DFT results

matlockite-type lead bromofluoride; HSEsol; formation energy -1.72 eV per atom
Fe3MoO6 (space group P21); r2SCAN+U; formation energy -1.70 eV per atom
I3NaSr (space group P3m1), spin polarisation off; r2SCAN+rVV10; formation energy -1.66 eV per atom
BaNiP (space group P63/mmc); r2SCAN; formation energy -0.86 eV per atom
Cs3Se4V (space group I-43m); PBE; formation energy -1.07 eV per atom
BeGa2O4 (space group Fd-3m); PBE; formation energy -1.97 eV per atom
Ba2MnO3 (space group C2/c); r2SCAN; formation energy -2.56 eV per atom
CoMnS2 (space group P63mc); r2SCAN; formation energy -0.78 eV per atom
Ac2I3O3Y (space group P21/m), spin polarisation off; r2SCAN+rVV10; formation energy -3.06 eV per atom
Cu2SeS3 (space group P21/m); r2SCAN+rVV10; formation energy -0.13 eV per atom
C2NV4 (space group C2/c), spin polarisation off; r2SCAN; formation energy -0.80 eV per atom
Cl7NbV2 (space group C2/m); r2SCAN+U+rVV10; formation energy -1.51 eV per atom